Computed values

1. Si2N2O (space group Cmc21), +1.2% shear strain between [100] and [010]: hybrid DFT (HSE06) calculated band gap 6.6 eV
2. MoCrRuB₂ (space group Pnnm, no. 58): DFT-PBE formation energy -0.4 eV per atom
3. Hf3Ga3Al2 (space group Pmmm): PET-OMAD-S (machine-learned potential) bulk modulus 105 GPa
4. Zr₂Fe₃Ni (space group R3̄m, no. 166): BEEF-vdW (remark: not the ground state) density of states within about 0.2 eV of the Fermi level 1.230 states/eV per atom, spin polarisation near the Fermi level -42.50 %, largest spin moment on one atom 1.760 μB